DFT results

- GaBP2 (P3m1), +2.4% biaxial strain in the (10-10) plane, other dimensions held: HSE calculated band gap 0.90 eV
- GaIn5As3PSb2 (P1), under biaxial strain of +2.4% in the (010) plane, other dimensions fixed: HSE calculated band gap 0.00 eV
- Ca6SSe5 (C2/m): GW (G₀W₀@HSE06) calculated band gap 4.00 eV
- La2MnO4 (I4/mmm), at 16 GPa: EV93 calculated band gap 0.27 eV